Experimentally, ZrO2 (P42/nmc) has a static permittivity of 26 (tetragonal, ceramic, 298 K, at 100 kHz).
Q: What does B3LYP give for t-ZrO2?
A: The static relative permittivity is 84.2.